First-principles data

Mo3Ta2Ti (No. 123)
functional: LAK
D(E) averaged from about 0.4 eV below to about 0.4 eV above E_F: 1.096 states/eV per atom

Co4Fe2MnPd2 (No. 156), substitutional nickel on the palladium site (site 2 of 2), 25% Ni
functional: DFT (LDA)
D(E) averaged from about 0.4 eV below to about 0.4 eV above E_F: 1.326 states/eV per atom
spin polarisation in the vicinity of the Fermi level: -38.03 %
total spin magnetic moment of the cell: 31.43 μB
largest local spin magnetic moment μ_spin: 2.873 μB

AlMo5PtRu (No. 25), substitutional nickel on the platinum site, 1 in 4
functional: DFT-HSE06
D(E) averaged from about 0.4 eV below to about 0.4 eV above E_F: 0.454 states/eV per atom

Al8C3N4 (R-3m), Br substituting for C (4-fold site), 1 in 9
functional: DFT-PBEsol
D(E) averaged from about 0.4 eV below to about 0.4 eV above E_F: 0.150 states/eV per atom

AlGa3Pt12 (No. 111)
functional: BEEF-vdW
D(E) averaged from about 0.4 eV below to about 0.4 eV above E_F: 0.548 states/eV per atom

Mg5N8Ta3 (No. 166), neutral oxygen interstitial, 32-atom cell
functional: DFT-r2SCAN
D(E) averaged from about 0.4 eV below to about 0.4 eV above E_F: 0.150 states/eV per atom

AgCu4In (No. 216)
functional: r²SCAN+D3(BJ)
D(E) averaged from about 0.4 eV below to about 0.4 eV above E_F: 0.334 states/eV per atom

B2W3 (No. 127)
functional: DFT-HSE06
D(E) averaged from about 0.4 eV below to about 0.4 eV above E_F: 0.354 states/eV per atom

Cu2GeTi (No. 123)
functional: HISS
D(E) averaged from about 0.4 eV below to about 0.4 eV above E_F: 0.261 states/eV per atom
arithmetic mean of the Voigt and Reuss shear moduli: 61.28 GPa
Hill-averaged Young's modulus: 159.5 GPa
C11: 207.2 GPa
C12: 156.9 GPa
C13: 86.74 GPa

TaWMo2P4 (P3m1)
functional: r²SCAN+SOC
D(E) averaged from about 0.4 eV below to about 0.4 eV above E_F: 0.394 states/eV per atom

IrSi2Y2 (No. 12)
functional: HSE12
D(E) averaged from about 0.4 eV below to about 0.4 eV above E_F: 0.422 states/eV per atom

BiNb2Pd9 (No. 123)
functional: DFT-HSE06
D(E) averaged from about 0.4 eV below to about 0.4 eV above E_F: 0.443 states/eV per atom

C5Hf2Nb2V (No. 166), neutral vacancy on the carbon sublattice (next to 6 Hf), 40-atom cell
functional: DFT-r2SCAN
D(E) averaged from about 0.4 eV below to about 0.4 eV above E_F: 0.365 states/eV per atom

SnGe3 (Cm)
functional: DFT-HSE06
D(E) averaged from about 0.4 eV below to about 0.4 eV above E_F: 0.036 states/eV per atom

AlC2Zr3 MAX phase
functional: HISS
D(E) averaged from about 0.4 eV below to about 0.4 eV above E_F: 0.209 states/eV per atom

AlAsGa3N3 (No. 8), substitutional indium on the aluminum site (site 1 of 2), 1 in 4
functional: DFT-r2SCAN
D(E) averaged from about 0.4 eV below to about 0.4 eV above E_F: 0.036 states/eV per atom

BNbV (No. 139), neutral nitrogen interstitial, 30-atom cell
functional: r²SCAN+SOC
D(E) averaged from about 0.4 eV below to about 0.4 eV above E_F: 0.371 states/eV per atom

AuY3Zn2 (No. 164), substitutional cadmium on the gold site, 1 in 6
functional: DFT-HSE06
D(E) averaged from about 0.4 eV below to about 0.4 eV above E_F: 0.557 states/eV per atom

O5Ru2 (No. 15), substitutional chlorine on the oxygen site (site 3 of 3), 1 in 20
functional: DFT-HSE06
D(E) averaged from about 0.4 eV below to about 0.4 eV above E_F: 0.306 states/eV per atom

B2Nb3Ru5 (No. 127), neutral oxygen interstitial, 40-atom cell
functional: DFT-HSE06
D(E) averaged from about 0.4 eV below to about 0.4 eV above E_F: 0.170 states/eV per atom

C5Zr6 (No. 12), substitutional germanium on the carbon site (site 1 of 3), 1 in 15
functional: DFT-PBEsol
D(E) averaged from about 0.4 eV below to about 0.4 eV above E_F: 0.301 states/eV per atom

B20 NiSi (P213), Ir substituting for Si, 1 in 16
functional: DFT-PBEsol
D(E) averaged from about 0.4 eV below to about 0.4 eV above E_F: 0.352 states/eV per atom

AlMg7Pt4 (No. 74), far pair
functional: r²SCAN+D3(BJ)
D(E) averaged from about 0.4 eV below to about 0.4 eV above E_F: 0.307 states/eV per atom

Cr5CuSe8 (No. 119), neutral vacancy on the selenium sublattice (next to 3 Cr and 1 Cu), 28-atom cell
functional: DFT-r2SCAN
D(E) averaged from about 0.4 eV below to about 0.4 eV above E_F: 0.273 states/eV per atom
spin polarisation in the vicinity of the Fermi level: 95.64 %
total spin magnetic moment of the cell: 32 μB
largest local spin magnetic moment μ_spin: 3.482 μB